| formula | case | functional | result |
|---|---|---|---|
| gaseous La(OH)2 | name: dihydroxolanthanum | ωB97X-D3(BJ) | La–O distance (center to ligand) 2.148 Å; O–La–O angle 115 degrees |
| gaseous LaOBr⁺ | doublet, cation of: bromooxolanthanum | ωB97X-D3(BJ) | lanthanum–oxygen distance 2.140 Å; lanthanum–bromine distance 2.621 Å; angle between the La–Br and La–O bonds 108 degrees |